{"compound": "technetium-doped 2H-WS₂ (P63/mmc) at a doping level of 7.7×10²⁰ atoms/cm³ (4.17% W-site substitution)", "system": "bulk layered material, dopants in the neutral charge state, periodically repeated, pristine-host r2SCAN+rVV10 cell, C2v (mm2) point symmetry at the dopant site, without SOC", "method": "r2SCAN on r2SCAN+rVV10 geometries", "remark": "not checked against measurements; another form is close in energy, and other methods may prefer it; the conduction band edge is ill-defined", "shift on doping of the fourth-lowest level into which the conduction band edge splits (minority spin) [eV]": 0.106, "spectral weight of the fourth-lowest level into which the conduction band edge splits (minority spin) [%]": 16}